SnSi11 [P3m1, trigonal] by SevenNet-l3i5 (machine-learned potential) → lowest optical phonon at the zone centre (negative if imaginary) 51.55 cm⁻¹
Na2TaNbO6 [R3, rhombohedral] by r2SCAN (remark: without LO-TO splitting) → top optical phonon 934 cm⁻¹